Relaxed structures from a DFT study of Ni substituting for Si at the coincidence interface of C54 TiSi2(001) with two sheets of graphene

They can include metastable forms and reference structures, such as a clean host or a free molecule. Learned potentials proposed many of the starting structures, and made any amorphous part.

A periodic cell (NiSi63Ti32), relaxed in r2SCAN+rVV10:
96
Lattice="9.5415 0 0 4.7707 8.214 8.507 4.7707 -8.214 8.507" pbc="T T T"
Si 3.574 -0.717 2.124
Si 8.353 -0.727 2.129
Si 1.189 0.709 2.121
Si 5.963 0.712 2.125
Ti 8.349 2.044 2.129
Ti 3.576 2.054 2.126
Si 4.77 -2.786 4.246
Si 11.913 -1.365 4.247
Si 9.614 -2.793 4.306
Si 7.165 -1.352 4.252
Ti 4.775 -0.008 4.252
Ti 9.545 -0.003 4.26
Si 2.384 1.325 4.251
Si 7.159 1.328 4.259
Si 4.768 2.761 4.259
Si 9.543 2.77 4.254
Ti 7.159 4.106 4.258
Ti 11.923 4.099 4.262
Si 8.471 -4.748 6.347
Ti 5.961 -6.159 6.378
Si 12.997 -4.75 6.413
Si 5.961 -3.406 6.38
Ni 10.728 -3.378 6.381
Ti 3.59 -2.059 6.369
Ti 8.331 -2.059 6.386
Si 10.732 -0.902 6.379
Si 5.963 -0.71 6.379
Si 8.359 0.7 6.387
Si 13.104 0.7 6.373
Ti 5.961 2.041 6.378
Ti 10.732 2.038 6.379
Si 8.349 3.379 6.378
Si 13.116 3.379 6.382
Si 5.961 4.816 6.38
Si 10.732 4.827 6.38
Ti 8.347 6.15 6.376
Ti 13.116 6.149 6.381
Si 4.768 -6.878 8.502
Si 9.541 -6.884 8.508
Si 7.174 -5.444 8.487
Si 11.906 -5.446 8.515
Ti 4.77 -4.121 8.507
Si 7.154 -2.786 8.512
Si 11.854 -2.794 8.451
Si 9.548 -1.368 8.511
Si 14.297 -1.352 8.506
Ti 7.148 -0.008 8.509
Ti 11.918 -0.003 8.499
Si 9.541 1.325 8.507
Si 14.306 1.328 8.499
Si 7.153 2.761 8.501
Si 11.921 2.77 8.506
Ti 9.542 4.099 8.5
Ti 14.306 4.106 8.503
Si 7.157 5.436 8.498
Si 11.93 5.428 8.513
Si 9.539 6.871 8.503
Si 14.308 6.882 8.502
Ti 11.924 8.205 8.507
Ti 9.53 -4.114 8.557
Si 5.966 -4.836 10.633
Si 13.099 -3.38 10.615
Ti 10.731 -2.065 10.644
Ti 15.501 -2.056 10.631
Si 8.352 -0.717 10.634
Si 13.112 -0.726 10.628
Si 10.732 0.709 10.638
Si 15.499 0.713 10.634
Ti 13.116 2.045 10.629
Ti 8.346 2.053 10.631
Si 5.957 3.387 10.612
Si 10.729 3.378 10.633
Si 8.356 4.827 10.612
Ti 5.961 6.15 10.619
Ti 10.734 6.157 10.632
Si 10.739 -4.829 10.655
Si 8.335 -3.387 10.655
Si 13.133 4.834 10.652
Ti 7.164 4.101 12.713
Si 9.538 -2.778 12.768
Si 14.306 -2.786 12.751
Si 11.926 -1.333 12.763
Si 16.695 -1.344 12.763
Ti 9.538 0 12.767
Ti 14.311 -0.009 12.761
Si 7.154 1.33 12.758
Si 11.926 1.337 12.763
Si 9.517 2.77 12.778
Si 14.328 2.768 12.751
Ti 11.923 4.093 12.762
Si 10.733 -0.723 14.886
Si 15.504 -0.734 14.886
Si 13.119 0.723 14.886
Si 17.885 0.723 14.887
Ti 15.504 2.026 14.886
Ti 11.926 0.001 17.007

A periodic cell (C48NiSi41Ti21), relaxed in r2SCAN+rVV10 with the first 33 atoms held:
111
Lattice="7.103 4.1253 0 -7.1453 4.1253 0 0.7723 -0.3913 22.6461" pbc="T T T"
C 6.3 3.184 16.144
C 0.373 1.12 16.191
C 2.747 1.121 16.25
C -0.817 1.809 16.179
C 1.558 1.809 16.234
C 3.932 1.809 16.219
C -0.826 3.184 16.191
C 1.55 3.184 16.238
C 3.924 3.184 16.204
C -2.015 3.872 16.206
C 0.36 3.873 16.208
C 2.735 3.872 16.236
C 5.109 3.873 16.162
C 7.485 3.872 16.178
C -2.023 5.246 16.186
C 0.351 5.247 16.192
C 5.1 5.247 16.18
C -0.837 5.934 16.155
C 1.536 5.935 16.239
C 3.912 5.934 16.238
C 1.527 7.309 16.238
C -3.199 3.184 16.254
C -4.39 3.873 16.267
C 2.726 5.246 16.253
Ti 2.7 6.632 19.547
Si 2.602 1.173 19.602
Ti 0.351 2.51 19.553
Ti 5.094 2.506 19.554
Si -1.908 3.836 19.601
Si 2.838 3.839 19.601
Si 7.571 3.85 19.591
Si 0.211 5.307 19.597
Si 4.976 5.291 19.595
Ti 0.767 0.832 1.185
Si -1.579 2.216 1.199
Si 3.174 2.213 1.193
Si -4.034 3.575 1.192
Si 0.716 3.577 1.194
Si 5.469 3.575 1.192
Ti -1.628 4.958 1.192
Ti 3.122 4.959 1.179
Si 0.774 6.342 1.185
Si -0.449 1.503 3.317
Ti -2.804 2.897 3.32
Ti 1.943 2.896 3.318
Si -5.155 4.302 3.31
Si -0.408 4.291 3.322
Si 4.335 4.284 3.3
Si -2.852 5.614 3.319
Si 1.901 5.632 3.295
Ti -0.451 7.018 3.313
Ti -0.439 2.893 5.436
Ti 4.321 2.899 5.413
Si 1.931 4.315 5.431
Si 6.713 4.284 5.442
Si 4.299 5.606 5.435
Ti 1.919 7.019 5.405
Si 1.927 1.511 5.47
Si -2.781 4.286 5.477
Si -0.49 5.629 5.464
Si 3.073 3.572 7.486
Si -6.275 3.695 7.514
Si 3.159 6.376 7.5
Si 0.744 2.275 7.589
Si -1.632 3.492 7.621
Ti 5.529 4.905 7.609
Ti 0.72 5.018 7.613
Si -1.712 6.297 7.556
Ti -3.995 4.979 7.659
Ni 3.167 4.958 9.254
Si -0.213 6.864 9.384
Si 0.911 3.566 9.649
Ti 0.872 0.937 9.744
Si -1.883 2.184 9.748
Si 3.28 2.594 9.675
Si -4.292 3.218 9.668
Ti -1.812 4.889 9.732
Ti 5.214 3.892 10.801
C -1.898 5.149 12.673
C -1.905 6.535 12.679
C 0.506 1.043 12.801
C 4.046 3.101 12.805
C -3.082 4.468 12.807
C -0.705 4.469 12.781
C 6.418 4.473 12.772
C -0.714 7.22 12.752
C -1.886 2.42 12.906
C 0.492 2.413 12.892
C 2.859 2.408 12.885
C -3.074 3.102 12.946
C -0.701 3.101 12.876
C -5.455 4.473 12.86
C 4.037 4.474 12.929
C -4.273 5.165 12.857
C 0.482 5.161 12.887
C 5.224 5.165 12.867
C 0.478 6.53 12.858
C 1.654 7.22 12.944
C 1.676 3.098 12.96
C 1.665 4.476 13.004
C 2.847 5.165 13.04
C 2.842 6.537 13.032
Si 1.552 1.839 21.714
Si -0.862 3.17 21.714
Si 3.886 3.168 21.711
Ti -3.228 4.567 21.665
Ti 1.522 4.567 21.665
Ti 6.271 4.567 21.677
Si -0.845 5.962 21.712
Si 3.908 5.963 21.704
Si 1.491 7.301 21.702

A periodic cell (C48NiSi41Ti21), relaxed in r2SCAN+rVV10 with the first 33 atoms held:
111
Lattice="7.103 4.1253 0 -7.1453 4.1253 0 0.7723 -0.3913 22.6461" pbc="T T T"
C 6.3 3.184 16.144
C 0.373 1.12 16.191
C 2.747 1.121 16.25
C -0.817 1.809 16.179
C 1.558 1.809 16.234
C 3.932 1.809 16.219
C -0.826 3.184 16.191
C 1.55 3.184 16.238
C 3.924 3.184 16.204
C -2.015 3.872 16.206
C 0.36 3.873 16.208
C 2.735 3.872 16.236
C 5.109 3.873 16.162
C 7.485 3.872 16.178
C -2.023 5.246 16.186
C 0.351 5.247 16.192
C 5.1 5.247 16.18
C -0.837 5.934 16.155
C 1.536 5.935 16.239
C 3.912 5.934 16.238
C 1.527 7.309 16.238
C -3.199 3.184 16.254
C -4.39 3.873 16.267
C 2.726 5.246 16.253
Ti 2.7 6.632 19.547
Si 2.602 1.173 19.602
Ti 0.351 2.51 19.553
Ti 5.094 2.506 19.554
Si -1.908 3.836 19.601
Si 2.838 3.839 19.601
Si 7.571 3.85 19.591
Si 0.211 5.307 19.597
Si 4.976 5.291 19.595
Ti 0.773 0.833 1.19
Si -1.576 2.216 1.194
Si 3.178 2.216 1.196
Si -4.031 3.575 1.189
Si 0.718 3.578 1.198
Si 5.478 3.573 1.196
Ti -1.624 4.959 1.193
Ti 3.125 4.957 1.188
Si 0.78 6.344 1.191
Si -0.447 1.516 3.309
Ti -2.8 2.894 3.313
Ti 1.945 2.899 3.32
Si -5.147 4.295 3.316
Si -0.403 4.297 3.327
Si 4.344 4.268 3.302
Si -2.853 5.616 3.319
Si 1.901 5.629 3.309
Ti -0.444 7.016 3.326
Ti -0.444 2.898 5.442
Ti 4.328 2.888 5.439
Si 6.682 4.301 5.43
Si 4.288 5.586 5.417
Ti 1.931 7.023 5.422
Si 1.927 1.503 5.457
Si -2.771 4.283 5.457
Si 1.945 4.326 5.454
Si -0.463 5.631 5.498
Si -3.75 2.365 7.459
Si 3.065 3.499 7.502
Si -6.374 3.748 7.495
Si 0.76 2.277 7.562
Si -1.609 3.524 7.64
Ti 5.511 4.914 7.63
Ti -3.999 5.001 7.641
Si -1.664 6.291 7.579
Ti 0.761 5.023 7.694
Ni 1.998 6.992 9.158
Si 3.146 4.997 9.365
Si -0.296 6.876 9.493
Ti 0.806 0.966 9.732
Si 3.136 2.397 9.716
Si 0.619 3.466 9.659
Ti -1.868 4.873 9.747
Si -1.547 2.257 9.827
Ti 5.046 3.972 10.774
C -2.016 5.163 12.636
C -3.203 4.481 12.734
C -2.027 6.55 12.652
C -0.836 7.236 12.714
C 0.384 1.058 12.815
C 3.925 3.115 12.806
C -5.576 4.489 12.787
C -0.827 4.482 12.774
C 6.297 4.488 12.787
C -4.393 5.179 12.792
C 0.357 6.543 12.785
C 1.536 7.234 12.829
C -2.006 2.434 12.923
C 0.372 2.426 12.941
C 2.738 2.422 12.88
C -3.195 3.117 12.885
C -0.822 3.116 12.915
C 3.917 4.488 12.924
C 0.361 5.176 12.854
C 5.105 5.179 12.893
C 2.722 6.552 12.938
C 1.556 3.111 12.985
C 1.544 4.49 12.99
C 2.725 5.182 12.998
Si 1.555 1.84 21.715
Si -0.86 3.171 21.714
Si 3.886 3.17 21.713
Ti -3.227 4.567 21.667
Ti 1.523 4.568 21.668
Ti 6.272 4.567 21.677
Si -0.843 5.962 21.713
Si 3.909 5.961 21.707
Si 1.49 7.301 21.705

A periodic cell (C48NiSi41Ti21), relaxed in r2SCAN+rVV10 with the first 33 atoms held:
111
Lattice="7.103 4.1253 0 -7.1453 4.1253 0 0.7723 -0.3913 22.6461" pbc="T T T"
C 6.3 3.184 16.144
C 0.373 1.12 16.191
C 2.747 1.121 16.25
C -0.817 1.809 16.179
C 1.558 1.809 16.234
C 3.932 1.809 16.219
C -0.826 3.184 16.191
C 1.55 3.184 16.238
C 3.924 3.184 16.204
C -2.015 3.872 16.206
C 0.36 3.873 16.208
C 2.735 3.872 16.236
C 5.109 3.873 16.162
C 7.485 3.872 16.178
C -2.023 5.246 16.186
C 0.351 5.247 16.192
C 5.1 5.247 16.18
C -0.837 5.934 16.155
C 1.536 5.935 16.239
C 3.912 5.934 16.238
C 1.527 7.309 16.238
C -3.199 3.184 16.254
C -4.39 3.873 16.267
C 2.726 5.246 16.253
Ti 2.7 6.632 19.547
Si 2.602 1.173 19.602
Ti 0.351 2.51 19.553
Ti 5.094 2.506 19.554
Si -1.908 3.836 19.601
Si 2.838 3.839 19.601
Si 7.571 3.85 19.591
Si 0.211 5.307 19.597
Si 4.976 5.291 19.595
Ti 0.766 0.834 1.183
Si -1.572 2.214 1.198
Si 3.177 2.213 1.192
Si -4.032 3.577 1.186
Si 0.72 3.577 1.191
Si 5.462 3.578 1.202
Ti -1.625 4.958 1.19
Ti 3.127 4.955 1.185
Si 0.772 6.341 1.185
Si -0.462 1.486 3.33
Ti -2.808 2.885 3.312
Ti 1.943 2.898 3.317
Si -5.157 4.303 3.295
Si -0.414 4.276 3.321
Si 4.348 4.309 3.336
Si -2.844 5.617 3.317
Si 1.907 5.631 3.291
Ti -0.448 7.016 3.319
Si 1.912 1.5 5.442
Ti -0.435 2.881 5.442
Ti 4.317 2.892 5.423
Si -2.788 4.253 5.445
Si 1.915 4.335 5.437
Ti 1.922 7.029 5.383
Si 6.734 4.265 5.485
Si -0.46 5.617 5.459
Si 4.258 5.663 5.532
Si 3.063 3.653 7.463
Si -1.698 6.221 7.5
Si 0.73 2.207 7.571
Si -1.857 3.327 7.583
Ti 0.664 4.943 7.637
Ti -3.982 5.028 7.58
Ni 3.101 6.283 7.565
Si 1.038 7.636 7.642
Ti 5.546 4.82 7.658
Si 3.248 5.033 9.448
Si -0.363 6.903 9.351
Si 3.194 2.472 9.639
Si -4.172 3.397 9.579
Si 0.688 3.451 9.648
Ti -1.858 4.825 9.682
Ti 0.892 0.904 9.77
Si -1.494 2.196 9.804
Ti 5.111 3.933 10.804
C -1.961 5.155 12.714
C -1.97 6.54 12.707
C 0.442 1.049 12.807
C 3.981 3.106 12.838
C -5.519 4.479 12.836
C -3.146 4.474 12.833
C -0.77 4.475 12.817
C 6.353 4.479 12.787
C 0.414 6.536 12.838
C -0.779 7.226 12.755
C -1.95 2.425 12.942
C 0.429 2.418 12.92
C 2.795 2.413 12.908
C -0.765 3.106 12.917
C -4.336 5.17 12.862
C 0.417 5.167 12.89
C 5.161 5.17 12.899
C 1.591 7.225 12.908
C -3.138 3.108 12.962
C 1.612 3.103 12.98
C 1.601 4.481 13.009
C 3.974 4.48 12.951
C 2.781 5.172 13.042
C 2.777 6.543 13.016
Si 1.551 1.84 21.711
Si -0.862 3.168 21.713
Si 3.888 3.169 21.712
Ti -3.229 4.566 21.664
Ti 1.523 4.568 21.665
Ti 6.272 4.566 21.676
Si -0.843 5.966 21.714
Si 3.908 5.961 21.706
Si 1.49 7.299 21.703

A periodic cell (C48NiSi41Ti21), relaxed in r2SCAN+rVV10 with the first 33 atoms held:
111
Lattice="7.103 4.1253 0 -7.1453 4.1253 0 0.7723 -0.3913 22.6461" pbc="T T T"
C 6.3 3.184 16.144
C 0.373 1.12 16.191
C 2.747 1.121 16.25
C -0.817 1.809 16.179
C 1.558 1.809 16.234
C 3.932 1.809 16.219
C -0.826 3.184 16.191
C 1.55 3.184 16.238
C 3.924 3.184 16.204
C -2.015 3.872 16.206
C 0.36 3.873 16.208
C 2.735 3.872 16.236
C 5.109 3.873 16.162
C 7.485 3.872 16.178
C -2.023 5.246 16.186
C 0.351 5.247 16.192
C 5.1 5.247 16.18
C -0.837 5.934 16.155
C 1.536 5.935 16.239
C 3.912 5.934 16.238
C 1.527 7.309 16.238
C -3.199 3.184 16.254
C -4.39 3.873 16.267
C 2.726 5.246 16.253
Ti 2.7 6.632 19.547
Si 2.602 1.173 19.602
Ti 0.351 2.51 19.553
Ti 5.094 2.506 19.554
Si -1.908 3.836 19.601
Si 2.838 3.839 19.601
Si 7.571 3.85 19.591
Si 0.211 5.307 19.597
Si 4.976 5.291 19.595
Ti 0.774 0.825 1.184
Si -1.575 2.211 1.195
Si 3.182 2.208 1.204
Si -4.027 3.569 1.196
Si 0.719 3.576 1.183
Si 5.466 3.574 1.194
Ti -1.631 4.962 1.186
Ti 3.123 4.958 1.193
Si 0.78 6.339 1.188
Si -0.442 1.478 3.293
Ti -2.791 2.897 3.326
Ti 1.937 2.905 3.308
Si -5.138 4.284 3.325
Si -0.405 4.298 3.291
Si 4.338 4.279 3.32
Si -2.858 5.603 3.345
Si 1.906 5.641 3.328
Ti -0.447 7.015 3.318
Si 1.882 1.528 5.413
Ti -0.44 2.88 5.357
Ti 4.331 2.889 5.449
Si -0.419 5.597 5.449
Si 1.95 4.311 5.461
Si 6.687 4.274 5.461
Si 4.287 5.611 5.452
Ti 1.944 7.029 5.477
Si -2.689 4.23 5.556
Si 0.615 2.297 7.538
Si 3.042 3.444 7.526
Si -6.32 3.709 7.536
Si -1.704 5.949 7.495
Si -3.643 2.508 7.573
Ti 5.447 4.836 7.618
Ti -4.09 5.017 7.552
Ni -1.532 3.534 7.718
Ti 0.816 5.057 7.67
Si 3.034 4.986 9.312
Si -0.443 6.947 9.303
Si 0.329 3.484 9.579
Ti 0.712 0.952 9.746
Si -1.81 2.27 9.711
Si 3.101 2.169 9.768
Si -4.202 3.789 9.778
Ti -1.831 4.914 9.944
Ti 4.954 3.935 10.728
C -0.863 4.517 12.705
C 6.263 4.524 12.692
C -2.062 5.199 12.681
C -2.065 6.586 12.654
C -0.871 7.272 12.689
C 0.354 1.09 12.791
C -0.858 3.147 12.823
C 3.887 3.151 12.823
C 0.327 5.213 12.802
C 5.066 5.217 12.815
C 0.323 6.583 12.804
C -2.042 2.467 12.902
C 0.337 2.461 12.858
C -5.612 4.525 12.938
C -3.237 4.522 12.912
C 3.881 4.524 12.91
C 2.704 2.459 12.951
C 1.518 3.148 12.953
C -3.227 3.151 13.013
C 1.507 4.526 12.958
C -4.427 5.215 12.986
C 2.689 5.216 13.031
C 1.495 7.27 12.969
C 2.685 6.586 13.067
Si 1.551 1.837 21.713
Si -0.86 3.167 21.715
Si 3.886 3.168 21.715
Ti -3.227 4.565 21.67
Ti 1.521 4.567 21.663
Ti 6.273 4.566 21.674
Si -0.843 5.964 21.711
Si 3.91 5.959 21.707
Si 1.489 7.297 21.703

A periodic cell (C48NiSi41Ti21), relaxed in r2SCAN+rVV10 with the first 33 atoms held:
111
Lattice="7.103 4.1253 0 -7.1453 4.1253 0 0.7723 -0.3913 22.6461" pbc="T T T"
C 6.3 3.184 16.144
C 0.373 1.12 16.191
C 2.747 1.121 16.25
C -0.817 1.809 16.179
C 1.558 1.809 16.234
C 3.932 1.809 16.219
C -0.826 3.184 16.191
C 1.55 3.184 16.238
C 3.924 3.184 16.204
C -2.015 3.872 16.206
C 0.36 3.873 16.208
C 2.735 3.872 16.236
C 5.109 3.873 16.162
C 7.485 3.872 16.178
C -2.023 5.246 16.186
C 0.351 5.247 16.192
C 5.1 5.247 16.18
C -0.837 5.934 16.155
C 1.536 5.935 16.239
C 3.912 5.934 16.238
C 1.527 7.309 16.238
C -3.199 3.184 16.254
C -4.39 3.873 16.267
C 2.726 5.246 16.253
Ti 2.7 6.632 19.547
Si 2.602 1.173 19.602
Ti 0.351 2.51 19.553
Ti 5.094 2.506 19.554
Si -1.908 3.836 19.601
Si 2.838 3.839 19.601
Si 7.571 3.85 19.591
Si 0.211 5.307 19.597
Si 4.976 5.291 19.595
Ti 0.771 0.833 1.188
Si -1.573 2.217 1.197
Si 3.178 2.212 1.193
Si -4.028 3.575 1.191
Si 0.716 3.578 1.197
Si 5.478 3.577 1.194
Ti -1.619 4.957 1.192
Ti 3.124 4.962 1.189
Si 0.791 6.338 1.198
Si -0.437 1.517 3.323
Ti -2.796 2.897 3.319
Ti 1.954 2.911 3.318
Si -5.155 4.293 3.311
Si -0.388 4.309 3.342
Si 4.338 4.282 3.305
Si -2.838 5.619 3.308
Si 1.898 5.606 3.339
Ti -0.443 7.023 3.318
Si 1.944 1.522 5.428
Ti -0.438 2.903 5.449
Ti 4.325 2.887 5.405
Si -2.758 4.302 5.449
Si 4.312 5.577 5.436
Ti 1.927 7.027 5.428
Si 1.98 4.26 5.548
Si 6.696 4.286 5.45
Si -0.501 5.645 5.494
Si 1 2.451 7.529
Si -6.285 3.738 7.505
Si 3.191 6.289 7.484
Si -1.623 3.542 7.616
Ni 3.165 3.752 7.602
Ti -3.993 4.94 7.574
Ti 5.601 5.005 7.617
Ti 0.692 5.088 7.684
Si -1.966 6.524 7.739
Si -0.265 6.944 9.381
Si 2.899 5.02 9.535
Si 3.181 2.463 9.573
Si -4.145 3.408 9.643
Ti 0.938 0.996 9.694
Si 0.614 3.54 9.661
Si -1.586 2.283 9.772
Ti -1.808 4.91 9.762
Ti 5.028 3.964 10.697
C -2.028 5.183 12.627
C -2.038 6.571 12.601
C 6.287 4.509 12.712
C -0.845 7.257 12.677
C 0.375 1.078 12.783
C 3.914 3.136 12.766
C -5.585 4.509 12.839
C -3.211 4.504 12.792
C -0.834 4.504 12.758
C -4.401 5.2 12.849
C 5.092 5.201 12.819
C 0.347 6.567 12.812
C 0.362 2.446 12.905
C 2.731 2.444 12.885
C -2.016 2.454 12.887
C -3.205 3.138 12.935
C -0.831 3.136 12.876
C 3.907 4.509 12.894
C 0.351 5.197 12.868
C 1.522 7.256 12.914
C 1.547 3.132 12.979
C 1.534 4.511 13.013
C 2.717 5.201 13.038
C 2.711 6.573 13.019
Si 1.555 1.841 21.715
Si -0.858 3.171 21.713
Si 3.889 3.171 21.715
Ti -3.226 4.568 21.666
Ti 1.524 4.569 21.666
Ti 6.273 4.567 21.678
Si -0.841 5.964 21.713
Si 3.909 5.962 21.706
Si 1.49 7.298 21.707

A periodic cell (C48NiSi41Ti21), relaxed in r2SCAN+rVV10 with the first 33 atoms held:
111
Lattice="7.103 4.1253 0 -7.1453 4.1253 0 0.7723 -0.3913 22.6461" pbc="T T T"
C 6.3 3.184 16.144
C 0.373 1.12 16.191
C 2.747 1.121 16.25
C -0.817 1.809 16.179
C 1.558 1.809 16.234
C 3.932 1.809 16.219
C -0.826 3.184 16.191
C 1.55 3.184 16.238
C 3.924 3.184 16.204
C -2.015 3.872 16.206
C 0.36 3.873 16.208
C 2.735 3.872 16.236
C 5.109 3.873 16.162
C 7.485 3.872 16.178
C -2.023 5.246 16.186
C 0.351 5.247 16.192
C 5.1 5.247 16.18
C -0.837 5.934 16.155
C 1.536 5.935 16.239
C 3.912 5.934 16.238
C 1.527 7.309 16.238
C -3.199 3.184 16.254
C -4.39 3.873 16.267
C 2.726 5.246 16.253
Ti 2.7 6.632 19.547
Si 2.602 1.173 19.602
Ti 0.351 2.51 19.553
Ti 5.094 2.506 19.554
Si -1.908 3.836 19.601
Si 2.838 3.839 19.601
Si 7.571 3.85 19.591
Si 0.211 5.307 19.597
Si 4.976 5.291 19.595
Ti 0.779 0.84 1.187
Si -1.563 2.22 1.194
Si 3.186 2.221 1.186
Si -4.027 3.582 1.185
Si 0.728 3.583 1.195
Si 5.486 3.578 1.191
Ti -1.613 4.962 1.191
Ti 3.134 4.966 1.181
Si 0.788 6.348 1.189
Si -0.431 1.521 3.325
Ti -2.791 2.911 3.301
Ti 1.964 2.908 3.313
Si -5.133 4.309 3.308
Si -0.387 4.298 3.328
Si 4.359 4.3 3.291
Si -2.843 5.621 3.309
Si 1.912 5.634 3.305
Ti -0.434 7.026 3.321
Ti 4.358 2.911 5.397
Si -2.756 4.295 5.45
Si 4.326 5.628 5.408
Ti 1.925 7.027 5.418
Si 1.954 1.528 5.466
Ti -0.396 2.904 5.466
Si 1.965 4.307 5.458
Si 6.733 4.298 5.454
Si -0.45 5.638 5.482
Si -3.896 2.332 7.459
Si 3.201 3.558 7.451
Si -6.277 3.674 7.548
Si -1.719 6.277 7.538
Si 0.815 2.244 7.613
Si -1.607 3.499 7.621
Ti -3.979 4.969 7.629
Ti 0.732 4.983 7.649
Ti 5.523 4.953 7.608
Ni 2.253 2.981 9.315
Si 3.114 5.085 9.381
Si -0.336 6.877 9.366
Si -4.237 3.463 9.687
Ti -1.928 4.893 9.699
Ti 0.742 0.9 9.803
Si -1.704 2.196 9.799
Si 0.242 3.583 9.858
Ti 4.992 3.914 10.683
C -2.146 6.478 12.569
C 3.801 3.048 12.699
C 6.18 4.421 12.719
C -2.134 5.093 12.674
C -0.954 7.168 12.682
C 0.266 0.991 12.816
C -3.32 4.416 12.81
C 3.797 4.42 12.838
C -4.51 5.113 12.84
C 4.984 5.113 12.803
C 0.234 6.479 12.847
C -2.125 2.365 12.923
C 2.621 2.358 12.851
C -3.313 3.049 12.949
C -5.693 4.421 12.851
C -0.948 4.418 12.861
C 0.239 5.111 12.937
C 1.413 7.167 12.928
C 0.255 2.358 12.969
C -0.941 3.048 12.964
C 1.441 3.043 13.007
C 1.427 4.422 13.032
C 2.609 5.11 13.002
C 2.602 6.484 13.007
Si 1.558 1.845 21.713
Si -0.856 3.176 21.713
Si 3.892 3.175 21.711
Ti -3.223 4.573 21.663
Ti 1.527 4.574 21.665
Ti 6.276 4.572 21.677
Si -0.841 5.966 21.711
Si 3.912 5.968 21.702
Si 1.495 7.306 21.704

A slab (C48NiSi41Ti21), relaxed in r2SCAN+rVV10 with the first 33 atoms held:
111
Lattice="7.103 4.1253 0 -7.1453 4.1253 0 0 0 32.85" pbc="T T F"
C 0.373 1.12 9.804
C -0.817 1.809 9.791
C 1.558 1.809 9.846
C -0.826 3.184 9.804
C 1.55 3.184 9.85
C 3.924 3.184 9.816
C -2.015 3.872 9.819
C 0.36 3.873 9.82
C 2.735 3.872 9.849
C 5.109 3.873 9.774
C -2.023 5.246 9.799
C 0.351 5.247 9.805
C 5.1 5.247 9.793
C -3.213 5.934 9.832
C -0.837 5.934 9.768
C -0.845 7.309 9.757
C 0.34 7.997 9.791
C -3.199 3.184 9.867
C -4.39 3.873 9.879
C -4.398 5.246 9.863
C 2.726 5.246 9.866
C 1.536 5.935 9.852
C 3.912 5.934 9.851
C 1.527 7.309 9.851
Ti 0.351 2.51 13.166
Si -1.908 3.836 13.214
Si 2.838 3.839 13.213
Si -4.543 5.298 13.215
Si 0.211 5.307 13.21
Si 4.976 5.291 13.208
Ti -2.051 6.631 13.166
Ti 2.7 6.632 13.16
Si 0.426 7.975 13.204
C 0.353 1.113 6.487
C -2.03 2.487 6.49
C 0.345 2.487 6.491
C 2.72 2.487 6.503
C -3.219 3.176 6.505
C -0.845 3.176 6.486
C 1.53 3.176 6.501
C 3.905 3.176 6.491
C -5.602 4.55 6.501
C -3.228 4.55 6.502
C -0.853 4.55 6.482
C 1.522 4.55 6.5
C 3.897 4.55 6.493
C 6.271 4.55 6.474
C -4.417 5.238 6.507
C -2.042 5.238 6.485
C 0.332 5.238 6.486
C 2.707 5.238 6.505
C 5.082 5.238 6.483
C -2.051 6.612 6.478
C 0.324 6.612 6.483
C 2.699 6.612 6.51
C -0.866 7.301 6.471
C 1.509 7.301 6.501
Si -3.192 1.842 15.315
Si 1.556 1.844 15.324
Si -0.861 3.171 15.324
Si 3.892 3.172 15.321
Ti -3.225 4.57 15.273
Ti 1.525 4.57 15.28
Ti 6.275 4.571 15.289
Si -0.843 5.966 15.322
Si 1.493 7.302 15.314
Si -3.259 3.185 17.441
Ti -5.6 4.572 17.441
Ti -0.848 4.569 17.445
Ti 3.902 4.57 17.433
Si -3.194 5.953 17.446
Si 1.554 5.957 17.446
Si -0.802 1.828 17.455
Si 1.5 3.19 17.457
Si -0.894 7.31 17.451
Si 2.683 5.235 19.545
Si 0.33 1.118 19.57
Ti -2.032 2.516 19.57
Ti 2.728 2.506 19.579
Si -4.373 3.918 19.556
Si 0.366 3.898 19.581
Si 5.12 3.903 19.552
Si -2.076 5.226 19.564
Ti 0.33 6.625 19.577
Ti 2.683 6.635 21.634
Ti 0.346 2.505 21.701
Si -2.014 3.924 21.739
Si 2.721 3.92 21.705
Si -4.426 5.236 21.74
Si 0.301 5.228 21.735
Si 5.056 5.227 21.672
Ti -2.03 6.623 21.654
Si 0.359 8.017 21.69
Si -3.168 1.991 23.704
Si 3.967 3.226 23.746
Si 1.521 1.808 23.817
Si -5.548 3.22 23.78
Ti 6.292 4.543 23.821
Si -0.876 3.103 23.86
Ti 1.531 4.561 23.897
Si -0.864 5.928 23.887
Ti -3.221 4.655 23.987
Ni 3.907 4.771 25.438
Si 2.706 2.775 25.765
Si 0.872 6.231 25.817
Ti -5.736 4.584 25.944
Si -3.579 2.875 25.981
Ti -0.885 4.324 25.975
Ti -1.689 7.08 26.048
Si -1.122 1.653 26.093
Si -3.234 5.065 26.767
